Calculated properties

Task: estimate the r²SCAN result for the N interstitial (Nᵢ) in 4H-carborundum (in its lowest form at each charge) (remark: not checked against measurements).
Answer: transition level above valence band (0/-1) 1.68 eV, pressure coefficient of the transition level's height above the valence band (0/-1) -4 meV/GPa and pressure coefficient of the transition level's depth below the conduction band (0/-1) 6 meV/GPa

Q: What does DD-r2SCAN give for the Na interstitial (Naᵢ) in α-quartz silicon dioxide (net spin 0 μB at charge +1 and 1 μB at charge 0) (remark: one charge is never the lowest (negative U))?
A: The transition level above valence band (+1/0) is 9.24 eV and the transition level below conduction band (+1/0) is 1.34 eV.

Task: estimate the HSE06 result for Ge on Zr's site in HfZrO4 (Cmmm) (remark: a charge may not be stable; the carriers may be the host's own; the host's gap may be too narrow).
Answer: transition level above valence band (+2/+1) 0.39 eV and transition level below conduction band (+2/+1) 4.93 eV

Task: estimate the DD-RSH-CAM result for a substitutional P impurity at the O site (P_O) in B4 zinc(II) oxide (remark: the host's gap may be too wide; this method missed its lab check).
Answer: transition level above valence band (+4/0) 2.53 eV, transition level below conduction band (+4/0) 1.41 eV, transition level above valence band (0/-1) 2.75 eV and transition level below conduction band (0/-1) 1.19 eV
As measured, ZnO (P63mc) has a defect level above the valence band of 130 meV (for P, acceptor, O site) and a defect level above the valence band of 123 meV (for P, acceptor, photoluminescence).

Q: What does HSE06 give for a substitutional Fe impurity at the Ba site (Fe_Ba) in rhombohedral barium titanium oxide (R3m) (remark: less sure for a partly filled d or f shell; the carriers may be the host's own; a charge may not be stable; the host's gap is unsure; this method missed its lab check)?
A: The transition level above valence band (0/-2) is 3.58 eV and the transition level below conduction band (0/-2) is 0.71 eV.

Task: estimate the HSE06 + a hydrogenic model with r2SCAN's band mass result for a substitutional Al impurity at the Zn site (Al_Zn) in ordered inverse spinel dizinc stannate (P4₁22) (on the 4a site with 6 O neighbours at a mean 2.13 Å) (remark: the host's gap may be too narrow; this method missed its lab check).
Answer: transition level above valence band (+1/0) 3.30 eV and transition level below conduction band (+1/0) 0.03 eV

Task: estimate the r2SCAN with HSE06 band edges result for the As interstitial (Asᵢ) in silicon carbodiimide nitride (Aea2) (remark: a lower state may be missing; an unsure finite-size correction; the carriers may be the host's own; a charge may not be stable; the host's gap may be too narrow).
Answer: transition level above valence band (-2/-3) 5.04 eV and transition level below conduction band (-2/-3) 0.74 eV

Task: estimate the DD-r2SCAN result for a pair made of the H interstitial and a B vacancy defect (Hᵢ–Vac_B) in cubic boron monoarsenide (in its lowest form at each charge) (remark: not checked against measurements).
Answer: transition level above valence band (0/-1) 0.64 eV, pressure coefficient of the transition level's height above the valence band (0/-1) -13 meV/GPa and pressure coefficient of the transition level's depth below the conduction band (0/-1) 6 meV/GPa

Task: estimate the HISS result for interstitial Si in beta-Si3N4 (P63/m) (net spin 0 μB at charge -2 and 1 μB at charge -3) (remark: this method missed its lab check).
Answer: transition level above valence band (-2/-3) 5.55 eV and transition level below conduction band (-2/-3) 1.08 eV

Q: What does r2SCAN with HSE06 band edges give for a substitutional B impurity at the Ta site (B_Ta) in orthorhombic tritantalum pentanitride (on the 8f site with 6 N neighbours at a mean 2.09 Å) (remark: a charge may not be stable)?
A: The transition level above valence band (+4/-2) is 1.16 eV and the transition level below conduction band (+4/-2) is 1.11 eV.

Q: What does r2SCAN with HSE06 band edges give for the O interstitial (Oᵢ) in YAl₃N₄ (Cm) (an ordered alloy) (remark: a lower state may be missing; the host's gap may be too narrow)?
A: The transition level above valence band (0/-2) is 2.24 eV and the transition level below conduction band (0/-2) is 1.47 eV.

Task: estimate the r²SCAN result for one additional In atom in an H-free amorphous SiOC network with 9% C (mean over cells' lowest sites) (remark: not checked against measurements; the glass is a bond-switching model; a charge between them is left out, as it didn't stay on the guest; inside a band).
Answer: transition level above valence band (+3/+1) -0.22 eV

Q: What does HSE06 give for Cu on Ga's site in alpha-Ga2O3 (R-3c) (remark: less sure for a partly filled d or f shell; a charge may not be stable; the host's gap may be too narrow; this method missed its lab check)?
A: The transition level above valence band (+1/0) is 0.40 eV, the transition level below conduction band (+1/0) is 4.23 eV, the transition level above valence band (-1/-2) is 4.49 eV and the transition level below conduction band (-1/-2) is 0.15 eV.

Task: estimate the HSE06 result for Mg on Ga's site next to a vacancy of N in wurtzite GaN (P63mc) (in its lowest form at each charge) (remark: its two charges lie on unlike sites or axes; not checked against measurements).
Answer: transition level above valence band (+2/0) 0.81 eV, pressure coefficient of the transition level's height above the valence band (+2/0) -37 meV/GPa and pressure coefficient of the transition level's depth below the conduction band (+2/0) 75 meV/GPa

Task: estimate the HSE06 result for Al on Mo's site in 2H-MoS2 (P63/mmc) (remark: not checked against measurements).
Answer: transition level above valence band (0/-1) 0.33 eV and transition level below conduction band (0/-1) 1.11 eV

Q: What does HSE06 give for the Pd interstitial (Pdᵢ) in monoclinic zirconium oxide (P2₁/c) (remark: a lower state may be missing; less sure for a partly filled d or f shell; the carriers may be the host's own; a charge may not be stable; the host's gap may be too narrow; this method missed its lab check)?
A: The transition level above valence band (+4/+2) is 0.37 eV and the transition level below conduction band (+4/+2) is 4.89 eV.